First-principles data

Crystal  Space group  Case  Theory  Remark  Result
CdI2-type HfS2  -  K_Hf  hybrid DFT (HSE06)  a lower state may be missing  minimum stable charge q_min -3 e
MFM capacitor of tetragonal (P4mm) PbZr0.5Ti0.5O3 (001) with its Co-terminated CoAl(001) top and bottom electrodes shorted  -  17 cation planes thick, ending in PbO, ordered alloy, CsCl-type CoAl strained to fit the film, abrupt single-domain model, planes counted from the interface that the polarization points away from  r2SCAN+rVV10  not checked against measurements  average cation charge from Bader analysis in cation layer 1 1.32 e; average cation charge from Bader analysis in cation layer 2 2.46 e; average cation charge from Bader analysis in cation layer 3 1.40 e; average cation charge from Bader analysis in cation layer 4 2.46 e; average cation charge from Bader analysis in cation layer 5 1.40 e; average cation charge from Bader analysis in cation layer 6 2.46 e
gaseous Zn(OH)  -  name: hydroxozinc  binary-encounter-Bethe (BEB) theory on G0W0 levels//ωB97X-D3(BJ)  not checked against measurements  total electron-impact ionization cross section at 10 eV 0.146 Å²; total electron-impact ionization cross section at 12 eV 0.458 Å²; total electron-impact ionization cross section at 15 eV 1.10 Å²; total electron-impact ionization cross section at 20 eV 2.13 Å²; total electron-impact ionization cross section at 30 eV 3.60 Å²; total electron-impact ionization cross section at 50 eV 4.95 Å²
ZnSnO3 glass  -  reaction Zn-O + HCl → Zn-Cl + H-O of one molecule with one Zn-O bond, at one 2 Å bond picked for a low transition state and for a low product, with the attacked Zn bonded to 4 O, and the leaving O to 1 Zn and 2 Sn at angles of 102° and 117° to the bond, in the product  r2SCAN+rVV10  a learned potential made the glass; other bonds change too; the molecule falls apart with no barrier  Bader charge on Zn at the site of attack 1.30 e; net Bader charge on the departing O -1.28 e; net Bader charge on the reacting molecule's Cl -0.64 e; Bader charge of the transferred hydrogen 0.60 e
F-covered Rh(111) at a coverage of 4.0 F atoms/nm², starting from the clean surface  -  reaction HF(g) → F(surface) + 1/2 H2(g), 0.75 nm² cell  RPBE//r2SCAN+rVV10  r2SCAN+rVV10 missed its lab check; r2SCAN+rVV10's magnetism here may be an artefact  average reaction energy from zero to this coverage 0.48 eV
Mo(110), with half a layer of O in threefold hollows (2×1)  -  surface Mo atom (bonded to 2 O and 10 Mo, and to Mo of the adsorbate; 1.2 Å below the adsorbate-free surface's top heavy atom) beside the adsorbed product of the step MoO2Cl2 → MoO2Cl* + Cl*, coverage 0.89 per nm²  RPBE ΔSCF on r2SCAN+rVV10 geometries  its lab check passed, but had no case like this; the product may have lower forms  Mo 3d5/2 BE (vs. E_F, one-point calibration to experiment) 228.08 eV; XPS chemical shift of Mo 3d5/2 from the substrate component 0.18 eV
bare p(2×2)-reconstructed Si0.5Ge0.5(100) surface with buckled dimers  -  one impact of a neutral 5 eV H atom, incident along the normal, on a line that passes 0.80 Å from Ge at the top and 1.81 Å from Ge 1.5 Å below the top, slab at 0 K, at the moment of the greatest force on the projectile  PBEsol on r2SCAN geometries  not checked against measurements; one trajectory, not a mean  potential energy relative to the slab at rest and the projectile at infinity 2.38 eV
SiF4 on the bare Y2O3(111) surface, bixbyite structure  -  coverage 0.52 per nm², intact  r2SCAN+rVV10  at best metastable, as a reacted form is lower in r2SCAN+rVV10  Bader charge on the adsorbate (net, positive for electron loss) -0.10 e; ΔE_vac on adsorption 0.51 eV
excess bromine atom in a-W2N  -  in one cell, at the highest saddle of the easiest endless path, with nearby atoms W 2.37, W 2.38, W 2.43, N 2.46, N 2.50, W 2.92, W 3.00 Å away, without zero-point energy  DFT (r2SCAN)  not checked against measurements; the glass itself settled at a saddle, which makes this unsure; an unconverged hop may be higher; for H in metallic glasses such barriers are mostly above the measured ones; a learned potential made the glass  E_a for permeation from Br2(g) per atom 5.62 eV
ceria (CeO2)  Fm-3m  C_O, with the pure elements as reservoirs  r2SCAN with HSE06 band edges  an unsure finite-size correction; not checked against measurements  defect formation energy at mid-gap 2.59 eV; q minimizing the formation energy E_f(q) at E_F = E_g/2 above the VBM 6 e
gas-phase reaction WF6 + SiCl(OSiH3)3 → WClF5 + SiF(OSiH3)3  -  second reactant: a molecular model of a chloride; surface modeled: silica  transition-state theory with Eckart tunneling on r2SCAN-D4//ωB97X-D3(BJ)  not checked against measurements  log10 k at 100 °C (high-pressure limit, k in cm³ molecule⁻¹ s⁻¹) -32.8; log10 k at 200 °C (high-pressure limit, k in cm³ molecule⁻¹ s⁻¹) -29.2; log10 k at 300 °C (high-pressure limit, k in cm³ molecule⁻¹ s⁻¹) -26.9; log10 k at 400 °C (high-pressure limit, k in cm³ molecule⁻¹ s⁻¹) -25.2
3C-SiC  -  (N_C + Vac_Si) complex, 3C polytype, charge -1, C3v symmetry, atom: the defect's N, with 3 Si as neighbours  DFT (r2SCAN)  -  on-site force constant along the stiffest axis (all other atoms fixed) 28.7 eV/Å²; self-force constant along the middle principal axis with the rest of the lattice frozen 28.6 eV/Å²; minimum principal value of the onsite force-constant tensor Φ_ii (all other atoms clamped) 11.4 eV/Å²